bare Co(0001), surface Co atom (bonded to H and 9 Co; level with the adsorbate-free surface's top heavy atom; one of 4 alike) beside the adsorbed product of the step H2 → H* + H* (H2 dissociates at a bond to H), coverage 1.19 per nm² by r2SCAN ΔSCF on r2SCAN+rVV10 geometries (remark: its calibration, in a metal, may not carry over; the product may have lower forms; about the mean of a spin-split line) -> Co 2p3/2 binding energy (referenced to the Fermi level, calibrated to one measured line) 778.34 eV